O-vacancy defect near the interface of an amorphous HfO2 film on amorphous InGa3Zn2O8, layer: amorphous InGa3Zn2O8, distance from interface 1: 5.0 Å, bonded atoms: 2 Ga + 1 Zn | HSE06 (remark: one site in one model; one charge is only metastable; includes a wider rearrangement of the stack; a lower structure may be missing; this method missed its lab check; includes rebonding) | charge transition level above the a-InGa3Zn2O8 VBM for +1 → +2, at the fixed geometry of the initial charge state 1.17 eV | energy gained by relaxing the defect in charge state +2 from the geometry of charge state +1 3.41 eV | offset ΔQ of the potential energy minima in the configuration coordinate diagram, +2/+1 20.1 amu^½ Å
O-vacancy defect near the interface of an amorphous Al2O3 film on amorphous InGa3Zn2O8, layer: amorphous Al2O3, distance from interface 1: 1.2 Å, bonded atoms: 2 Al + 1 Ga | HSE06 (remark: one site in one model; one charge is only metastable; a nearby site is lower; a lower state of another sort isn't counted; includes a wider rearrangement of the stack; not converged with the cell's size; a lower structure may be missing; this method missed its lab check; includes rebonding) | charge transition level above the a-InGa3Zn2O8 VBM for +1 → +2, at the fixed geometry of the initial charge state 1.18 eV | energy gained by relaxing the defect in charge state +2 from the geometry of charge state +1 2.35 eV | offset ΔQ of the potential energy minima in the configuration coordinate diagram, +2/+1 11.4 amu^½ Å